EuAuBi in P63/mmc was studied in OFR2 (remark: doubtful: it includes the strain energy of another functional's geometry), where its ΔHf equals -0.74 eV atom⁻¹. RbCuC2 in P4/mmm was studied in r2SCAN meta-GGA, where its ΔHf equals 0.18 eV atom⁻¹. BaSrRu2O6 in P3m1 was studied in MS-B86bl (remark: doubtful: it includes the strain energy of another functional's geometry), where its ΔHf equals -1.67 eV atom⁻¹. Within RPA@r2SCAN, nickel carbide in P6322 (remark: doubtful: it includes the strain energy of another functional's geometry) is found to have a ΔHf of 0.13 eV atom⁻¹. Experiment gives Ni3C (R-3c) a formation enthalpy of 9 kcal/mol, or 0.0976 eV/atom (298 K). Within r2SCAN+rVV10, Mo3S4Te2 in P3m1 (remark: doubtful: it includes the strain energy of another functional's geometry) is found to have a ΔHf of -0.72 eV atom⁻¹. HfSbTe4 in C2/m was studied in RPA@r2SCAN, where its ΔHf equals -0.46 eV atom⁻¹. Within r2SCAN meta-GGA, U2Nb in P6/mmm is found to have a ΔHf of 0.01 eV atom⁻¹. SnPAs2 in R3m was studied in HSE06 hybrid DFT (remark: doubtful: it includes the strain energy of another functional's geometry), where its ΔHf equals 0.23 eV atom⁻¹. Rb2PbSn2Se4 in C2/m was studied in PET-OMat-S (machine-learned potential), where its ΔHf equals -0.73 eV atom⁻¹. Y4PdGa3 in Imm2 was studied in r2SCAN meta-GGA, where its ΔHf equals -0.79 eV atom⁻¹. LaPd in P63/mmc was studied in r2SCAN+rVV10, where its ΔHf equals -0.74 eV atom⁻¹. Experimentally, LaPd (Cmcm) has a formation enthalpy of -0.79 eV/atom (298 K, high temperature calorimetry). Within DFT (PBEsol), CrRhPtPd in P4mm is found to have a ΔHf of -0.16 eV atom⁻¹.